Calculated properties

TlBa2BiS4 (space group C2/m) by HSE06 → calculated energy band gap 1.96 eV
As<sub>2</sub>Ga<sub>2</sub>Si (space group Imm2, no. 44) by HSE06 → calculated energy band gap 1.62 eV
AlN (space group F-43m, no. 216) by HSE06 → calculated energy band gap 4.55 eV [experiment: band gap 5.34 eV (zincblende)]
AuClI<sub>2</sub> (space group P-42<sub>1</sub>m, no. 113) by HSE06 → calculated energy band gap 1.39 eV
AgCO<sub>2</sub> (space group P2<sub>1</sub>/c, no. 14) by HSE06 → calculated energy band gap 3.99 eV
Cl<sub>2</sub>HLi (space group Pmn2<sub>1</sub>, no. 31) by HSE06 → calculated energy band gap 7.02 eV
CsPSiTe (space group C2/m, no. 12) by r²SCAN+rVV10 → calculated energy band gap 1.12 eV
Cu<sub>2</sub>Li<sub>4</sub>S<sub>3</sub> (space group Fmmm, no. 69) by HSE06 → calculated energy band gap 2.57 eV
Cu<sub>4</sub>ScZn (space group F-43m, no. 216) by GGA-PBE → calculated energy band gap 0.00 eV
Ge<sub>2</sub>Hg<sub>2</sub>O<sub>5</sub> (space group C2/m, no. 12) by HSE06 → calculated energy band gap 3.26 eV
CaF<sub>6</sub>Zr (space group C2/c, no. 15), non-spin-polarized by r²SCAN → calculated energy band gap 7.18 eV
C<sub>11</sub>KN<sub>11</sub>Pt<sub>5</sub> (space group C2, no. 5) by r²SCAN → calculated energy band gap 3.19 eV